Relaxed structures from a DFT study of Rh on Ti's site in Ti (P63/mmc)

They can include metastable forms and reference structures, such as a clean host or a free molecule. Learned potentials proposed many of the starting structures, and made any amorphous part.

A periodic cell (RhTi95), relaxed in PBEsol:
96
Lattice="11.6032 0 0 -5.8016 10.0487 0 0 0 13.7671" pbc="T T T"
Ti 2.896 1.737 1.135
Ti 5.805 1.673 1.136
Ti 8.714 1.737 1.135
Ti -1.496 4.151 1.135
Ti 1.503 4.151 1.135
Ti 4.357 4.189 1.143
Ti 7.253 4.189 1.143
Ti -2.895 6.702 1.136
Ti 0.003 6.659 1.139
Ti 2.901 6.702 1.136
Ti 5.805 6.698 1.143
Ti -4.405 9.189 1.135
Ti -1.483 9.233 1.139
Ti 1.49 9.233 1.139
Ti 4.411 9.188 1.135
Rh 0.003 1.675 1.258
Ti 4.349 0.84 3.424
Ti 7.261 0.84 3.424
Ti 1.429 0.854 3.416
Ti 10.182 0.853 3.415
Ti 0.004 3.321 3.416
Ti 5.805 3.358 3.43
Ti -1.445 5.858 3.424
Ti 1.452 5.858 3.424
Ti 4.361 5.86 3.43
Ti 7.249 5.86 3.43
Ti -2.901 8.379 3.424
Ti 0.003 8.375 3.401
Ti 2.907 8.38 3.424
Ti 2.934 3.368 3.46
Ti 8.676 3.368 3.46
Ti 5.805 8.341 3.46
Ti 0.004 1.676 5.67
Ti 2.895 1.666 5.726
Ti 5.805 1.68 5.716
Ti 8.715 1.666 5.726
Ti -1.434 4.185 5.726
Ti 1.441 4.185 5.726
Ti 4.357 4.19 5.739
Ti 7.254 4.189 5.739
Ti -2.9 6.699 5.716
Ti 0.004 6.71 5.721
Ti 2.908 6.699 5.716
Ti 5.805 6.698 5.739
Ti -4.344 9.225 5.726
Ti -1.439 9.208 5.721
Ti 1.445 9.208 5.721
Ti 4.351 9.225 5.726
Ti 1.449 0.841 8.034
Ti 4.355 0.84 8.024
Ti 7.255 0.84 8.024
Ti 10.161 0.841 8.034
Ti 0.004 3.345 8.034
Ti 2.898 3.347 8.027
Ti 5.805 3.345 8.024
Ti 8.713 3.347 8.027
Ti -1.448 5.863 8.024
Ti 1.455 5.863 8.024
Ti 4.35 5.866 8.024
Ti 7.261 5.866 8.024
Ti -2.898 8.374 8.024
Ti 0.003 8.375 8.019
Ti 2.905 8.374 8.024
Ti 5.805 8.383 8.027
Ti 2.89 1.66 10.327
Ti 5.805 1.685 10.329
Ti 8.72 1.66 10.327
Ti -1.426 4.183 10.327
Ti 1.433 4.184 10.327
Ti 4.359 4.191 10.31
Ti 7.252 4.19 10.31
Ti -2.905 6.696 10.329
Ti 0.004 6.715 10.321
Ti 2.912 6.696 10.329
Ti 5.805 6.695 10.31
Ti -4.341 9.232 10.327
Ti -1.434 9.205 10.321
Ti 1.441 9.205 10.321
Ti 4.348 9.233 10.327
Ti 0.004 1.676 10.391
Ti 4.347 0.836 12.614
Ti 7.263 0.836 12.614
Ti 2.936 3.369 12.587
Ti 5.805 3.358 12.62
Ti 8.675 3.368 12.587
Ti -1.441 5.858 12.614
Ti 1.448 5.858 12.614
Ti 4.361 5.859 12.621
Ti 7.25 5.859 12.62
Ti 5.805 8.339 12.587
Ti -2.898 8.383 12.614
Ti 0.004 8.375 12.646
Ti 2.905 8.383 12.614
Ti 1.422 0.857 12.664
Ti 10.189 0.857 12.665
Ti 0.004 3.313 12.666
